Computed values

Y<sub>2</sub>Pd<sub>3</sub>ZnSi<sub>4</sub> (yttrium palladium zinc silicide) [P-4m2], (001) plane strained biaxially by -2% | DFT-PBEsol (remark: doubtful) | ΔE vs. the undeformed cell: 2.345 meV atom⁻¹
TaWMo<sub>2</sub>C<sub>4</sub> (tantalum tungsten molybdenum carbide) [P3m1], (0001) plane strained biaxially by -1% | MACE-MPA-0 (machine-learned potential) | ΔE vs. the undeformed cell: 4.569 meV atom⁻¹ | ⟨σ<sub>∥</sub>⟩ (tension positive): -7.050 GPa
La<sub>4</sub>PdO<sub>7</sub> (lanthanum palladium oxide) [C2/m], under uniaxial strain of -1.5% in the [100] direction | MACE-MPA-0+D3(BJ) (machine-learned potential) | ΔE vs. the undeformed cell: 1.575 meV atom⁻¹ | applied uniaxial stress (σ > 0 for tension): -2.172 GPa
Ca<sub>3</sub>SiO [Imma], under uniaxial strain of -2% in the [100] direction | DFT (LDA) | ΔE vs. the undeformed cell: 3.528 meV atom⁻¹ | applied uniaxial stress (σ > 0 for tension): -2.927 GPa